Simulation summary

ZnRe2O8 (space group P-3m1), sheet, 1 layer | DFT-LDA (remark: doubtful: it includes the strain energy of another functional's geometry) | formation energy -1.85 eV per atom
LuSc5IrO12 (space group P1) | r2SCAN+D3(BJ) | formation energy -3.24 eV per atom
tetragonal CaPd2SiP (space group I4mm) | DFT (PBEsol) | formation energy -0.92 eV per atom
monoclinic RbAlS2 (space group C2/c) | TPSS | formation energy -1.37 eV per atom
monoclinic Au3Ag4Sn2 (space group C2/m) | r2SCAN meta-GGA | formation energy -0.02 eV per atom
monoclinic ordered Al0.75Ga0.25SbO4 (space group C2) | r2SCAN meta-GGA | formation energy -2.22 eV per atom
rhombohedral Zr4Ti2NbN7 (space group R-3m) | MACE-MPA-0 (machine-learned potential) | formation energy -1.62 eV per atom
CaMgMo2O8 (space group P422) | DFT (PBEsol) | formation energy -2.40 eV per atom
GaAl3SbPAs2 (space group Amm2) | PET-OMat-S (machine-learned potential) | formation energy -0.37 eV per atom
Sr4PSbI2 (space group P2/m) | TM | formation energy -1.50 eV per atom
orthorhombic LaPS (space group Pnma) | r2SCAN+D3(BJ)-ATM | formation energy -1.97 eV per atom
tetragonal MgSc2Ni (space group P4/mmm) | r2SCAN+rVV10 | formation energy -0.27 eV per atom
orthorhombic Ge2N2O (space group Cmc2_1) | optB88-vdW (remark: doubtful: it includes the strain energy of another functional's geometry) | formation energy -0.58 eV per atom
tetragonal ScAg2Zn (space group P4mm) | r2SCAN meta-GGA | formation energy -0.18 eV per atom
normal spinel Mg2SnO4 (space group Fd-3m) | r2SCAN meta-GGA | formation energy -2.52 eV per atom
monoclinic MnWB4 (space group P2_1/m) | DFT-LDA (remark: doubtful: it includes the strain energy of another functional's geometry) | formation energy -0.28 eV per atom